Task: estimate the GGA-PBEsol result for AlBNP (space group P3m1, No. 156) ((0001)-plane biaxial strain: +0.75%).
Answer: strain energy 1.676 meV/atom and direction-averaged in-plane stress σip (positive for tension) 3.159 GPa

Q: What does GGA-PBEsol give for Ag2ZnSiS4 (space group I-4, No. 82) (uniaxial strain ∥ [110]: +0.8%)?
A: The strain energy is 0.271 meV/atom and the applied uniaxial stress (σ > 0 for tension) is 0.539 GPa.

Q: What does r²SCAN give for Lu3CuO6 (space group P-1) (+2% uniaxial strain along [100])?
A: The strain energy is 2.615 meV/atom and the applied uniaxial stress (σ > 0 for tension) is 3.391 GPa.

Task: estimate the r²SCAN result for PbSnSSe (space group P2/m, No. 10) ((010)-plane biaxial strain: +0.8%).
Answer: strain energy 0.941 meV/atom and direction-averaged in-plane stress σip (positive for tension) 0.713 GPa

Task: estimate the PBEsol+D3(BJ) result for BaLuO6I (space group P312) (+2% biaxial strain in the (0001) plane).
Answer: strain energy 7.938 meV/atom and direction-averaged in-plane stress σip (positive for tension) 4.012 GPa

Task: estimate the OFR2 result for scheelite calcium tungstate (+3% strain along the [001] axis, no transverse cell relaxation).
Answer: strain energy 3.834 meV/atom and applied uniaxial stress (σ > 0 for tension) 3.563 GPa

Q: What does r²SCAN give for Sr3Al2As4 (space group C2/c, No. 15) (+1.5% biaxial strain parallel to (100), zero out-of-plane strain)?
A: The strain energy is 4.413 meV/atom and the direction-averaged in-plane stress σip (positive for tension) is 1.679 GPa.

Q: What does r²SCAN give for wurtzite Si0.5Ge0.5 ((0001)-plane biaxial strain: -1.2%)?
A: The strain energy is 4.423 meV/atom and the direction-averaged in-plane stress σip (positive for tension) is -2.720 GPa.

Task: estimate the r²SCAN result for wurtzite ZnS (space group P63mc) (-0.8% uniaxial strain along [11-20]).
Answer: strain energy 0.384 meV/atom and applied uniaxial stress (σ > 0 for tension) -0.749 GPa

Task: estimate the r2SCAN+D3(BJ) result for ordered Cs0.5Rb0.5LaO2 (space group P-6m2, No. 187) ((0001)-plane biaxial strain: +1.5%).
Answer: strain energy 5.421 meV/atom and direction-averaged in-plane stress σip (positive for tension) 2.817 GPa

Q: What does r2SCAN+D4 give for indium nitride (space group F-43m, No. 216) (+2.4% strain along the [111] axis, no transverse cell relaxation)?
A: The strain energy is 6.795 meV/atom and the applied uniaxial stress (σ > 0 for tension) is 5.946 GPa.

Q: What does r²SCAN give for AgZn2InO4 (space group I-42m, No. 121) (uniaxial strain ∥ [110]: -3%)?
A: The strain energy is 2.991 meV/atom and the applied uniaxial stress (σ > 0 for tension) is -2.321 GPa.